First-principles data

Q: What does r2SCAN+rVV10 give for Si2STeSe2 (space group Cm)?
A: The energy of mixing from Si2SSe3 and Si2STe3 in the Cm structure is 10.36 meV/atom.